Mg1 N4 Si2 Zn1 (space group Pc); rSCAN (remark: doubtful: it includes the strain energy of another functional's geometry); energy of mixing from ZnSiN2 and MgSiN2 in the Pna21 structure -2.770 meV/atom